Q: What does DD-PBE0 on HSE06 geometries give for the point defect Oᵢ in A-type La₂O₃ (charge +1, spin 1/2, about Ci symmetry, nucleus: La with 7 O at 2.29 to 2.73 Å, 2.6 Å from the atom with the most spin, mean of 2 alike) (remark: this charge is never the stable one; the isotropic part lacks core polarization)?
A: The ¹³⁹La Fermi contact hyperfine coupling is -4.52 MHz and the lanthanum-139 axial hyperfine parameter b (with A∥ = a + 2b) is 3.49 MHz.

Q: What does LAK on r2SCAN geometries give for an In atom (neighbours O at 2.05, 2.15, 2.16, 2.21 and 2.39 Å; nearest metal Zn at 2.93 Å; 2.14 Å from the defect) at an O vacancy (charge +1; the missing O was bonded to 3 In and 1 Ga; nearest metals In at 2.0 Å, In at 2.1 Å, In at 2.4 Å, Ga at 2.4 Å and Ga at 2.9 Å) in amorphous-phase InGaZnO₄ (remark: a learned potential made the glass; this form is never the stable one in HSE06)?
A: The local s spin magnetization inside the PAW sphere is 0.010 electrons, the p-projected spin density integrated over the atomic PAW sphere is 0.014 electrons and the spin-up minus spin-down d occupation in the atom's PAW sphere is 0.009 electrons.